{"compound": "monoclinic Ni3Sn4", "space_group": "C2/m", "system": "Ni3Sn4-type structure, axes b < c < a, β = 105°, in shear on (001) along [010], other stresses relaxed", "method": "DFT-r2SCAN", "strain energy at 1.4% shear strain [meV atom⁻¹]": 0.7, "strain energy at 3.5% shear strain [meV atom⁻¹]": 4.5, "strain energy at 7% shear strain [meV atom⁻¹]": 17.8, "strain energy at 10.5% shear strain [meV atom⁻¹]": 39.3, "strain energy at 14% shear strain [meV atom⁻¹]": 68.0, "strain energy at 16.3% shear strain [meV atom⁻¹]": 90.4}
{"compound": "GaP", "space_group": "F-43m", "system": "in shear on (111) along [-1-12], other stresses relaxed", "method": "DFT-r2SCAN", "strain energy at 1.4% shear strain [meV atom⁻¹]": 0.6, "strain energy at 3.5% shear strain [meV atom⁻¹]": 3.8, "strain energy at 7% shear strain [meV atom⁻¹]": 15.7, "strain energy at 10.5% shear strain [meV atom⁻¹]": 36.1, "strain energy at 14% shear strain [meV atom⁻¹]": 65.6, "strain energy at 17.5% shear strain [meV atom⁻¹]": 104.1}
{"compound": "Si3N4", "space_group": "P31c", "system": "α-Si3N4-type structure, in tension along [2-1-10], other stresses relaxed", "method": "DFT-r2SCAN", "strain energy at 15% tensile strain [meV atom⁻¹]": 238.2, "strain energy at 17.5% tensile strain [meV atom⁻¹]": 313.9, "strain energy at 18.4% tensile strain [meV atom⁻¹]": 341.0, "strain energy at 18.8% tensile strain [meV atom⁻¹]": 353.4, "strain energy at 19.1% tensile strain [meV atom⁻¹]": 363.3}
{"compound": "tetragonal titanium aluminide", "space_group": "P4/mmm", "system": "L1₀, compressive loading along [110], remaining stress components relaxed to zero", "method": "DFT-r2SCAN", "deformation energy (12% compressive strain) [meV atom⁻¹]": 168.4}
{"compound": "cubic ruthenium monosilicide", "space_group": "Pm-3m", "system": "tensile axis ∥ [211], all other σij = 0", "method": "DFT-r2SCAN", "remark": "past the first instability in r2SCAN", "strain energy at 7.5% tensile strain [meV atom⁻¹]": 47.9, "strain energy at 10% tensile strain [meV atom⁻¹]": 80.5, "strain energy at 12.5% tensile strain [meV atom⁻¹]": 117.5, "strain energy at 15% tensile strain [meV atom⁻¹]": 156.9, "strain energy at 17.5% tensile strain [meV atom⁻¹]": 197.4, "strain energy at 20% tensile strain [meV atom⁻¹]": 238.0}
{"compound": "tetragonal diplatinum silicide", "space_group": "I4/mmm", "system": "under (011)[11-1] shear, all other stress components relaxed", "method": "DFT-r2SCAN", "strain energy at 1.4% shear strain [meV atom⁻¹]": 0.6, "strain energy at 2.4% shear strain [meV atom⁻¹]": 2.0, "strain energy at 3% shear strain [meV atom⁻¹]": 3.0, "strain energy at 3.5% shear strain [meV atom⁻¹]": 4.2, "strain energy at 4.4% shear strain [meV atom⁻¹]": 6.5, "strain energy at 5.2% shear strain [meV atom⁻¹]": 9.4}
{"compound": "ZnS", "space_group": "P63mc", "system": "wurtzite structure, in shear on (0001) along [1-100], other stresses relaxed", "method": "DFT-r2SCAN", "strain energy at 21% shear strain [meV atom⁻¹]": 74.2, "strain energy at 24.5% shear strain [meV atom⁻¹]": 97.9, "strain energy at 28% shear strain [meV atom⁻¹]": 122.9, "strain energy at 30.2% shear strain [meV atom⁻¹]": 138.6, "strain energy at 31.5% shear strain [meV atom⁻¹]": 148.3, "strain energy at 33.2% shear strain [meV atom⁻¹]": 160.4}
{"compound": "cubic vanadium monocarbide", "space_group": "Fm-3m", "system": "tensile axis ∥ [111], all other σij = 0", "method": "DFT-r2SCAN", "remark": "run without spin, though a magnetic state lies lower at the highest stress", "strain energy at 1% tensile strain [meV atom⁻¹]": 1.4, "strain energy at 2.5% tensile strain [meV atom⁻¹]": 8.7, "strain energy at 5% tensile strain [meV atom⁻¹]": 34.4, "strain energy at 7.5% tensile strain [meV atom⁻¹]": 75.5}
{"compound": "molybdenum", "space_group": "Im-3m", "system": "periodically ordered alloy containing 1 Pb_Mo per 16 Mo lattice sites, charge-neutral Mo15Pb cell with Pm-3m symmetry, uniaxial tensile loading along [100], all other stress components relaxed to zero", "method": "DFT-r2SCAN", "strain energy at 1% tensile strain [meV atom⁻¹]": 1.5, "strain energy at 2.5% tensile strain [meV atom⁻¹]": 9.2, "strain energy at 5% tensile strain [meV atom⁻¹]": 34.8, "strain energy at 7.5% tensile strain [meV atom⁻¹]": 73.0, "strain energy at 10% tensile strain [meV atom⁻¹]": 120.1, "strain energy at 12.5% tensile strain [meV atom⁻¹]": 171.1}
{"compound": "hexagonal tantalum disilicide", "space_group": "P6222", "system": "C40 structure, uniaxial tension along [10-10], all other stress components relaxed", "method": "DFT-r2SCAN", "strain energy at 1% tensile strain [meV atom⁻¹]": 1.5, "strain energy at 2.5% tensile strain [meV atom⁻¹]": 9.3, "strain energy at 5% tensile strain [meV atom⁻¹]": 34.3, "strain energy at 7.5% tensile strain [meV atom⁻¹]": 71.4, "strain energy at 10% tensile strain [meV atom⁻¹]": 117.1, "strain energy at 12.5% tensile strain [meV atom⁻¹]": 168.5}
{"compound": "Ru", "space_group": "Fm-3m", "system": "in biaxial tension in (100), equal strains in the plane, free along its normal", "method": "DFT-r2SCAN", "remark": "run without spin, though a magnetic state lies lower at the highest stress", "E_strain at 0.8% biaxial strain [meV atom⁻¹]": 2.5, "E_strain at 2% biaxial strain [meV atom⁻¹]": 15.9, "E_strain at 4% biaxial strain [meV atom⁻¹]": 62.2}
{"compound": "cubic trinickel silicide", "space_group": "Pm-3m", "system": "L1_2 phase, under uniaxial tensile stress along [100]", "method": "DFT-r2SCAN", "remark": "run without spin, though a magnetic state lies lower at the highest stress; past the first instability in r2SCAN", "strain energy at 20% tensile strain [meV atom⁻¹]": 272.8, "strain energy at 22.5% tensile strain [meV atom⁻¹]": 332.7, "strain energy at 25% tensile strain [meV atom⁻¹]": 395.2, "strain energy at 27.5% tensile strain [meV atom⁻¹]": 458.8, "strain energy at 30% tensile strain [meV atom⁻¹]": 522.3, "strain energy at 32.5% tensile strain [meV atom⁻¹]": 585.5}